Simulation summary

Formula	Space group	Case	Method	Result
SnGe5Si2	Cmm2	+4.5% biaxial strain in the (001) plane	DFT (r2SCAN)	density of states within about 0.2 eV of the Fermi energy 0.030 states/eV per atom; E_strained − E_unstrained 36.30 meV atom⁻¹; mean in-plane stress σ∥ (positive = tensile) 5.141 GPa
hexagonal ordered CaHgSi0.5Ge0.5	P-6m2	-	MS0	density of states within about 0.2 eV of the Fermi energy 0.249 states/eV per atom
tetragonal AuCu2In	I-4m2	-	DFT (PBEsol)	density of states within about 0.2 eV of the Fermi energy 0.308 states/eV per atom; mean Fermi speed 10.15 10⁵ m/s; stiffness matrix element C11 143.1 GPa; stiffness matrix element C12 149.8 GPa; stiffness matrix element C13 119.1 GPa; stiffness matrix element C33 178.4 GPa
monoclinic MgAuZn	Pm	with the lattice vectors of MgRhZn	HISS	density of states within about 0.2 eV of the Fermi energy 0.184 states/eV per atom